Simulation summary

When AsHgPd₅ (P4/mmm, no. 123) is calculated with PBEsol + SOC, the phonon cutoff energy is 32 meV.
When Rb2Co(H2P2O7)2·2H2O (P-1) is calculated with r²SCAN+U, the r.m.s. amplitude of vibration of oxygen parallel to the a axis at 298 K is 0.140 angstrom, the r.m.s. amplitude of vibration of oxygen parallel to the b axis at 298 K is 0.150 angstrom and the O c-axis RMS displacement at 298 K is 0.132 angstrom.